Q: What does rev-vdW-DF2 give for N(CH3)2 on Ni/Si-terminated NiSi(111)?
A: The d(N_ads–Si_surf), shortest is 1.73 Å, the longest carbon-hydrogen bond length in the adsorbate is 1.11 Å and the longest carbon-nitrogen bond length in the adsorbate is 1.46 Å.

Task: estimate the rev-vdW-DF2 result for SiH3N(C(CH3)(NCH(CH3)2))(CH(CH3)2)* on CoSi2(111) (Si termination).
Answer: d(N_ads–Si_surf), shortest 1.93 Å, largest C-C bond length inside the adsorbate 1.53 Å, longest carbon-nitrogen bond length in the adsorbate 1.50 Å, d_N–Si of the adsorbed species 1.82 Å and longest silicon-hydrogen bond length in the adsorbate 1.50 Å